Computed values

a shorted capacitor of wurtzite AlN (0001) between W(110) electrodes, 8 cation planes thick, bcc W strained to fit the film, abrupt single-domain model, polarized from bottom to top, with one N vacancy in the outermost layer at the top interface, one per 42 Å², neutral cell, planes counted from the interface that the polarization points away from by r²SCAN+rVV10 (remark: not checked against measurements) -> LDOS at E_F (cation plane 1) 0.013 per eV per cation, LDOS at E_F (cation plane 2) 0.0010 per eV per cation, LDOS at E_F (cation plane 3) 0.00011 per eV per cation, LDOS at E_F (cation plane 4) 3.4e-05 per eV per cation, LDOS at E_F (cation plane 5) 0.00016 per eV per cation, LDOS at E_F (cation plane 6) 0.0017 per eV per cation